crystal & system & theory & remark & result \\
\hline
acetone adsorbed on bare Cu(111) & molecular adsorption, coverage 1.14 nm⁻² & rev-vdW-DF2 & - & shortest bond from adsorbate O to surface Cu 2.11 Å \\
H-decorated N dangling bond at an Si–N–Si site close to the Si$_3$N$_4$-on-Si(001) interface & 0.6 Å from interface 2 on the amorphous Si$_3$N$_4$ side & DFT-HSE06 & one site in one model; a lower structure may be missing; not checked against measurements & passivation reaction energy (negative if exothermic) exchanging atoms with H2 molecules (Fermi level at mid-gap of Si) -1.07 eV \\
one As atom filling a single Al vacancy 2.1 Å beneath the Al/Co-terminated (110) facet of CoAl & - & rev-vdW-DF2 & - & height of As above the clean surface's top atoms -2.11 Å; displacement of As from the lattice site 0.01 Å; distance from As to the nearest Co 2.31 Å; Bader charge of As -0.24 e; largest displacement of a host atom 0.14 Å \\
a-TiO$_2$ with a surface OH coverage of 4.1 per nm² & reaction O-H* + Mo(MeCp)(CO)2(NO) → O-Mo(CO)2(NO)* + MeCpH (Mo(MeCp)(CO)2(NO) = dicarbonyl(methylcyclopentadienyl)(nitrosyl)molybdenum), cell footprint 1.46 nm² & r2SCAN+rVV10 & one patch of a glass that a learned potential made & length of the new Mo-O bond in the product 2.01 Å \\
clean W(110) & Cl atom (bonded to 3 W of the surface) of the adsorbed product of the step MoOCl4 → MoOCl3* + Cl*, at a coverage of 0.88/nm² & r2SCAN+rVV10 & not fully relaxed in its magnetic state; the product may have lower forms & shortest bond length Cl-W (to the surface) 2.49 Å; longest bond length Cl-W (to the surface) 2.61 Å; height above the adsorbate-free surface's top heavy atom 1.9 Å \\
clean Mo(110) & surface Mo atom (bonded to 10 Mo, and to C and Al of the adsorbate; 0.1 Å above the adsorbate-free surface's top heavy atom) beside the adsorbed product of the step AlMe2* → AlMe* + Me* (earlier: AlMe3 monomer dissociates at its bond to Me), at a coverage of 0.89/nm² & PBEsol ΔSCF on r2SCAN+rVV10 geometries & its lab check passed, but had no case like this; the product may have lower forms & core-level Mo 3d5/2 binding energy (from the Fermi level, calibrated to one measured line) 227.81 eV; core-level Mo 3d5/2 binding-energy shift (relative to the substrate's own line) -0.09 eV \\
a-InGaZnO (In:Ga:Zn = 2:1:1) & Zn atom (neighbours O at 1.87, 1.88 and 1.99 Å; nearest metal Ga at 2.98 Å; 1.96 Å from the defect) at an O vacancy (charge +1; the missing O was bonded to 1 Ga and 2 Zn; nearest metals Ga at 1.8 Å, Zn at 2.0 Å, Zn at 2.8 Å, Zn at 3.0 Å and Zn at 3.3 Å) & LAK on r2SCAN geometries & a learned potential made the glass; this form is never the stable one in HSE06 & net s spin on the atom (in its PAW sphere) 0.003 electrons; net p spin on the atom (in its PAW sphere) 0.022 electrons; net d spin on the atom (in its PAW sphere) 0.024 electrons \\
InGaZnO$_4$ (amorphous) & O atom (bonded to 2 In and 1 Ga; 3.02 Å from the defect) at an O vacancy holding one H (charge +1; as H on metal; the missing O was bonded to 3 In and 1 Zn; nearest metals Zn at 1.9 Å, In at 2.0 Å, In at 2.4 Å, In at 2.4 Å and Ga at 3.5 Å) & HSE06 on r2SCAN geometries & such values missed their lab check; a learned potential made the glass & quadrupole coupling C_Q of ¹⁷O 5.90 MHz \\
gas-phase reaction Mg(EtCp)2 → Mg(EtCp) + EtCp & - & a collision-limit estimate on PBE0-D3(BJ) & not checked against measurements & log10 of an upper bound on the high-pressure rate constant in s⁻¹ (200 °C) -14.7; log10 of an upper bound on the high-pressure rate constant in s⁻¹ (300 °C) -8.5; log10 of an upper bound on the high-pressure rate constant in s⁻¹ (400 °C) -4.2 \\
CH3C(C)C(CH)CH3 adsorbed on Ru(0001) & - & r2SCAN+rVV10//rev-vdW-DF2 & the same calculation in rev-vdW-DF2 missed its lab check & formation energy (against CH4(g) and H2(g)) 4.29 eV \\
aluminum vacancy at the aluminum-terminated (101) face of Al$_3$V in the D022 structure & ideal bulk truncation, energetically most favorable termination & r2SCAN + transition-state theory with r2SCAN vibrations & this method missed its lab check on pure metals' adatoms; a lower form of the defect may exist; uses lower magnetic states in which it wasn't relaxed; this ideal face wouldn't be stable in equilibrium & log10 of the defect's own diffusion coefficient in cm²/s at 300 °C (across [010]) -9.2; log10 of the surface mass-transport diffusivity δD in cm³/s at 100 °C (across [010], stoichiometric crystal) -26.0; log10 of the surface mass-transport diffusivity δD in cm³/s at 300 °C (across [010], stoichiometric crystal) -20.1; log10 of the surface mass-transport diffusivity δD in cm³/s at 400 °C (across [010], stoichiometric crystal) -18.5 \\
aqueous cleavage of the Hf-O bond of Hf(OH)3-OZr(OH)3 (a cluster model of doped or mixed HfO2) by HF with H3O⁺ & 3 further explicit waters, etchant at 1 mol/L, its parts already together, a second alternative to the lowest path found, a path on which the metal first binds the new group & ωB97M-V/SMD//B3LYP-D4 & this method missed its lab check; the metal has fewer neighbors than in many solids, so may react far more easily than its film; the metal may hold too few waters; ωB97M-V's barriers on metals are below measured ones; forms with a further bridge, which can be much lower, were left out & Gibbs energy barrier at 25 °C (largest rise from the reactants or any minimum reached first) 82.2 kJ/mol \\